Simulation summary

According to HSE06 + spin-orbit coupling, BaNi2S4 (P21/m) has a thermopower S (undoped, T = 900 K) of -305 uV/K. According to HSE06 + spin-orbit coupling, orthorhombic barium disilicide (Pnma) has a Seebeck coefficient along b at zero doping and T = 600 K of -449 uV/K. According to HSE06 + spin-orbit coupling, Zn₃In₂S₆ (P3m1) has an undoped thermopower at 600 K with ∇T along c of -707 uV/K and an undoped thermopower at 900 K with ∇T along c of -489 uV/K. According to HSE06 + spin-orbit coupling, Sr₃In₂P₄ (Pnnm) has an intrinsic Seebeck coefficient along the a axis at 600 K of -484 uV/K and an undoped thermopower at 600 K with ∇T along c of -592 uV/K. According to r2SCAN + spin-orbit coupling, BaSr3Si2 (Pmc21) (remark: The undoped crystal's own electrons and holes change the coefficient by 10 μV/K or more up to 10¹⁹ per cm³ at 600 K and up to 10²⁰ at 900 K, and the second set's often at heavier doping and lower temperature too. Those values, of which some even have their sign reversed, hang on the gap, and on giving electrons and holes the same relaxation time. r2SCAN usually makes a gap too narrow. HSE06 gives these bands a gap of 0.56 eV) has an intrinsic Seebeck coefficient along the a axis at room temperature of -19 uV/K. At the r2SCAN + spin-orbit coupling level, Ag₄CdGe₂S₇ (Cc) (remark: The undoped crystal's own electrons and holes change the coefficient by 10 μV/K or more up to 10¹⁸ per cm³ at 900 K, and the second set's often at heavier doping and lower temperature too. Those values hang on the gap, and on giving electrons and holes the same relaxation time. r2SCAN usually makes a gap too narrow. HSE06 gives these bands a gap of 1.85 eV) shows a thermopower S (undoped, T = 600 K) of -836 uV/K. At the HSE06 + spin-orbit coupling level, BaAg2SiTe3S (Cm) shows a S (undoped, highest-σ direction, 600 K) of 95 uV/K and an intrinsic Seebeck coefficient along the least conductive principal axis at 600 K of -65 uV/K. At the HSE06 + spin-orbit coupling level, Sr3BN3 (P4/mmm) shows an intrinsic Seebeck coefficient along the a axis at 600 K of -59 uV/K and an undoped thermopower at 600 K with ∇T along c of -1194 uV/K. According to r2SCAN + spin-orbit coupling, BaSrMgP₂ (Cmc2₁) has a thermopower S (undoped, T = 600 K) of -452 uV/K. At the HSE06 + spin-orbit coupling level, LiBeP (P4/nmm) shows an undoped thermopower at 900 K with ∇T along c of 140 uV/K. At the r2SCAN + spin-orbit coupling level, PbBi₄Te₇ (P-3m1) (remark: The undoped crystal's own electrons and holes change the coefficient by 10 μV/K or more up to 10¹⁹ per cm³ at 300 K, up to 10²⁰ at 600 K and up to 10²⁰ at 900 K, and the second set's often at heavier doping and lower temperature too. Those values hang on the gap, and on giving electrons and holes the same relaxation time. r2SCAN usually makes a gap too narrow. HSE06 gives these bands a gap of 0.07 eV) shows an intrinsic Seebeck coefficient along the a axis at room temperature of 3 uV/K, an intrinsic Seebeck coefficient along the a axis at 600 K of 1 uV/K, an intrinsic Seebeck coefficient along the a axis at 900 K of -15 uV/K and an undoped thermopower at room temperature with ∇T along c of 306 uV/K. According to HSE06 + spin-orbit coupling, Ba₃Te₂S (P-3m1) has an intrinsic Seebeck coefficient along the a axis at 900 K of -436 uV/K and an undoped thermopower at 900 K with ∇T along c of -916 uV/K. According to r2SCAN + spin-orbit coupling, In₄Sb₂S₉ (P-3c1) (remark: The undoped crystal's own electrons and holes change the coefficient by 10 μV/K or more up to 10¹⁸ per cm³ at 900 K, and the second set's often at heavier doping and lower temperature too. Those values hang on the gap, and on giving electrons and holes the same relaxation time. r2SCAN usually makes a gap too narrow. HSE06 gives these bands a gap of 1.43 eV) has a thermopower S (undoped, T = 600 K) of -297 uV/K and a thermopower S (undoped, T = 900 K) of -248 uV/K. According to r2SCAN + spin-orbit coupling, CIPS (CIPS) (Cc) has a thermopower S (undoped, T = 900 K) of -594 uV/K. According to HSE06 + spin-orbit coupling, InTeSe₃ (P2₁/m) has a S (undoped, highest-σ direction, 300 K) of 0 uV/K and a S (undoped, highest-σ direction, 900 K) of 0 uV/K. At the r2SCAN + spin-orbit coupling level, La₃(BO₃)S₃ (P-1) shows a thermopower S (undoped, T = 900 K) of -595 uV/K.